Calculated properties

r2SCAN on HSE06 geometries gives the Pt_Al defect in α-aluminium oxide (R-3c, No. 167) (charge state +2, total spin 1/2, approximate point group C1) a N↑ − N↓ summed over all Al atoms of 0.00 electrons, a N↑ − N↓ summed over all O atoms of 0.66 electrons and a N↑ − N↓ summed over all Pt atoms of 0.34 electrons.
hybrid DFT (HSE06) predicts that the Hf_Al–Hf_Al complex in AlN (aluminum nitride) (0 charge state, spin-1, near-Cs symmetry) (remark: the ground state is unsure) has a N↑ − N↓ summed over all Al atoms of 0.34 electrons, a N↑ − N↓ summed over all Hf atoms of 1.10 electrons and a N↑ − N↓ summed over all N atoms of 0.55 electrons.